{"compound": "ZrFeSn2", "space_group": "P-4m2", "method": "r²SCAN", "volume per atom [Å3/atom]": 20.3}
{"compound": "ZrSc4N2", "space_group": "P3m1, trigonal", "method": "r²SCAN", "volume per atom [Å3/atom]": 16.8}
{"compound": "Fe5MnGe2", "space_group": "I4/mmm, tetragonal", "method": "r²SCAN", "volume per atom [Å3/atom]": 12.2}
{"compound": "LaPt2PO", "space_group": "Cmcm", "system": "no spin", "method": "r2SCAN+rVV10", "volume per atom [Å3/atom]": 17.0}
{"compound": "Ga2O", "space_group": "P21/c", "method": "r²SCAN", "volume per atom [Å3/atom]": 16.0}
{"compound": "AlBe4Sc", "space_group": "F-43m, cubic", "method": "r²SCAN", "volume per atom [Å3/atom]": 11.6}
{"compound": "ScGa2N3", "space_group": "Pmn21", "method": "r²SCAN", "volume per atom [Å3/atom]": 11.6}
{"compound": "ordered Sn0.8Si0.2", "space_group": "P-3m1, trigonal", "method": "r²SCAN", "volume per atom [Å3/atom]": 31.3}
{"compound": "PtSb4Si4Te11", "space_group": "P1, triclinic", "method": "r2SCAN+rVV10", "volume per atom [Å3/atom]": 30.9}
{"compound": "In2FeSe3S", "space_group": "P41, tetragonal", "method": "r2SCAN+rVV10", "volume per atom [Å3/atom]": 23.7}
{"compound": "Fe3MoO6", "space_group": "P-1", "method": "r2SCAN+U", "volume per atom [Å3/atom]": 10.7}
{"compound": "Ti4Te5", "space_group": "C2/c, monoclinic", "method": "r2SCAN+rVV10", "volume per atom [Å3/atom]": 24.4}